Computed values

formula & symmetry & theory & E_f [eV per atom] \\
\hline
Na2CdPb & F-43m & LAK & -0.2 \\